Calculated properties

r2SCAN on r2SCAN+rVV10 geometries predicts that a C atom (bonded to 2 H, and to O and Si of the surface) of intact adsorbed CH2 on (101)-oriented α-cristobalite SiO$_{2}$ with a single-silanol surface concentration of 4.9 × 10¹⁴ cm⁻² (coverage 0.61 per nm²) (remark: at best metastable, as a reacted form is lower) has a ground-state Bader charge of C of -0.25 e, a q$_{Bader}$(C) with the core hole (hole charge included) of -0.78 e and an adsorbate's uptake of Bader electrons in response to core ionisation (overstates the charge transfer) of 0.62.